First-principles data

MnNi2Pd (space group P4/mmm) was studied in r2SCAN+rVV10, where its ρ_calc equals 9.39 g/cm^3, its E_hull (compound itself excluded from the hull) equals 61 meV/atom, its cohesive energy E_c equals 4.65 eV atom⁻¹ and its DOS(E_F) equals 0.47 per eV per atom.
Li2MnTeO6 (space group R3) was studied in DFT (PBE), where its theoretical lowest direct bandgap equals 1.15 eV.
NaMnTiF6 (space group P312) was studied in r2SCAN meta-GGA, where its ρ_calc equals 3.29 g/cm^3, its E_hull (compound itself excluded from the hull) equals 40 meV/atom and its cohesive energy E_c equals 4.82 eV atom⁻¹.
Within DFT (PBEsol), HfNi2CdSb2 (space group R3m) is found to have a magnetization M of 0.0 μB/atom.
MnSe (space group P4/nmm) was studied in r2SCAN meta-GGA, where its ΔH_f equals -0.9 eV atom⁻¹. In the lab, MnSe (Fm-3m) shows a formation enthalpy of -154.81 kJ/mol, or -0.80224 eV/atom.
MnCrTeI (space group P-3m1) was studied in r2SCAN+rVV10, where its ρ_calc equals 5.56 g/cm^3, its E_hull (compound itself excluded from the hull) equals 171 meV/atom and its cohesive energy E_c equals 3.16 eV atom⁻¹.
Within DFT (PBE), CuS (space group Pa-3) is found to have a ΔH_f of -0.1 eV atom⁻¹. Measurements on CuS (covellite, P63/mmc) find a formation enthalpy of -53.1 kJ/mol, or -0.275 eV/atom (298.15 K).
Within r2SCAN meta-GGA, Ni3ScO3N (space group Pm-3m) is found to have a shear modulus μ of 104 GPa and a modulus of elasticity in tension of 269 GPa.
Rb3AlF6 (space group Fm-3m) was studied in r2SCAN meta-GGA, where its ρ_calc equals 3.79 g/cm^3, its E_hull (compound itself excluded from the hull) equals 14 meV/atom and its cohesive energy E_c equals 4.52 eV atom⁻¹.
Within PBEsol+DMFT at 600 K with U = 4.5 eV, CoCl (space group P63/mmc) (u: 4.5, double counting: following, kelvin: 600) is found to have a magnetic-ion contribution to the states at the poorer edge of the DMFT gap (0 if there is no gap or a wide band sets it) of 0.0 %.
Na2LiSn (space group F-43m) was studied in DFT (PBEsol), where its ρ_calc equals 2.99 g/cm^3 and its DOS(E_F) equals 0.54 per eV per atom.
AgPdO3 (space group Cmmm) was studied in r2SCAN meta-GGA (remark: the magnetic order is undecided), where its magnetization M equals 0.1 μB/atom.